Within PBE+D3(BJ), AlCl3 (C2/m) (+1.5% biaxial strain in the (001) plane) is found to have a static dielectric constant ε<sub>0</sub> of 5.8.

cubic BSb was studied in PBE, where its static dielectric constant ε<sub>0</sub> equals 12.1.

Within PBEsol, Ga2S2Te (I41md) (+3.6% biaxial strain in the (001) plane, other dimensions held) is found to have a static dielectric constant ε<sub>0</sub> of 9.3.

Within PBE, rhombohedral AlP (R-3m, No. 166) (lattice fixed to that of GaP) (remark: doubtful) is found to have a static dielectric constant ε<sub>0</sub> of 12.5. Experimentally, unstrained AlP (zincblende, F-43m) has a static permittivity of 9.8.

tetragonal GaAl<sub>2</sub>As<sub>3</sub> (I-4m2, No. 119) was studied in PBE (remark: doubtful), where its static dielectric constant ε<sub>0</sub> equals 13.2.

Within LDA, tetragonal ordered Mg<sub>0.5</sub>Zn<sub>0.5</sub>S (P-4m2, No. 115) is found to have a static dielectric constant ε<sub>0</sub> of 7.7.

Rb2PtCl6 (Fm-3m) (on the lattice of K2PtCl6) was studied in PBEsol, where its static dielectric constant ε<sub>0</sub> equals 6.0.

Ag2H6SeSO10 (P1) was studied in PBEsol, where its static dielectric constant ε<sub>0</sub> equals 7.6.